RPBE on r2SCAN+rVV10 geometries gives a shorted FeCAP made of (001)-oriented Pca21 Hf$_{0.5}$Zr$_{0.5}$O$_{2}$ and (111)-oriented, vanadium-terminated VN electrodes (8 cation planes thick, ordered alloy, rock-salt VN strained to fit the film, abrupt single-domain model, polarization counted from cubic fluorite) (remark: not checked against measurements) an out-of-plane electric field E$_{z}$ inside the film (negative if antiparallel to P) of 1.8 MV/cm.